Compound, Symmetry, System, Theory, Result
Cu1 Ni2 Sn1, "Ama2, orthorhombic", "biaxial ε_∥ = -1.2%, (001) plane", DFT-PBEsol, maximum first-shell Cu–neighbour separation r_max 2.805 Å; relative change in the (001) interplanar spacing 1.285 %
Ag1 Cu7 O4, "P2/m, monoclinic", "biaxial ε_∥ = +1.5%, (010) plane", DFT-PBEsol, maximum first-shell Cu–neighbour separation r_max 1.859 Å; relative change in the (010) interplanar spacing -2.523 %
Ag3CuNi2Sn2, Pm, +1% uniaxial strain along [001], DFT-r2SCAN, maximum first-shell Cu–neighbour separation r_max 2.917 Å; average lateral strain -0.384 %
Al5 Cu3, "Pmm2, orthorhombic", uniaxially strained by -2.25% along [001], DFT-PBE, maximum first-shell Cu–neighbour separation r_max 2.897 Å; average lateral strain 0.983 %